Crystal, Symmetry, System, Theory, Remark, Result
Pd4Ti2ZrSb4, No. 121, -, PET-MAD-S 1.6 (machine-learned potential), -, elastic Debye temperature θ_D 255.0 K
CaRuPtSi2, I-4m2, "Ga substituting for Si, 1 in 10", rMS-RPBEl, -, density of electronic states g(E) within roughly 0.4 eV on either side of the Fermi level 0.350 states/eV per atom
PtLaMgGe2, No. 119, "neutral germanium vacancy defect (v_{Ge}), relative to the pure elements, supercell of 25 atoms", vdW-DF3-opt2, doubtful: it includes the strain energy of another functional's geometry, formation enthalpy 1.28 eV
Ta4ZrHf, No. 216, "sodium substituting for hafnium (Na_{Hf}), 1 out of 4", PBEsol, doubtful, energy of substitution 2.51 eV
W2STe3, No. 164, "chromium substituting for tungsten (Cr_{W}) (next to 6 Te), 1 out of 12", r2SCAN+rVV10, -, lattice parameter along the a axis 3.435 Å; unit cell dimension c 27.59 Å; mean dopant–neighbour distance over the 6 closest atoms 2.627 Å; relative variation of the volume per atom -0.486 %
NiO2, P63mc, "sheet, 3 layers", r2SCAN+D3(BJ), doubtful: two programs disagree under rVV10, reciprocal of the direction-averaged inverse hole effective mass 2.863 m_0
CaNbO4, P-1, "(110) surface, 7.5 Å film", HSE06, -, electron affinity χ 2.41 eV
hexagonal FeBaO3, -, -, LDA, -, density of electronic states g(E) within roughly 0.4 eV on either side of the Fermi level 0.308 states/eV per atom; spin polarization near the Fermi level -34.32 %; maximum atom-resolved spin moment 3.448 Bohr magnetons